Simulation summary

At the r2SCAN level, RbCdBiBr<sub>3</sub>Cl<sub>3</sub> in P1 shows a ΔH<sub>f</sub> of -1.41 eV atom⁻¹.

According to r2SCAN, MgGeSe<sub>2</sub> in P-3m1 has a m<sub>h</sub>* (harmonic average over directions) of 0.758 m_e.